First-principles data

[DFT-HSE06] orthorhombic Mg2SiO4 (dimagnesium silicate) [Fddd], (010)-oriented surface, 7.0 Å thick: surface formation energy = 0.93 J/m^2
[DFT-PBEsol] tetragonal Ag2PtY [I4/mmm]: Debye characteristic temperature from elastic data = 235.2 K
[DFT-r2SCAN] trigonal HfTi2Ag2S6 [P-31m]: DOS within ~0.4 eV of EF = 0.568 states/eV per atom
[DFT-PBEsol] monoclinic YLaBa2Se4 [P2/m], neutral antisite Y on the Ba sublattice (YBa) (site 2 of 2), 32-atom host supercell: DOS within ~0.4 eV of EF = 0.421 states/eV per atom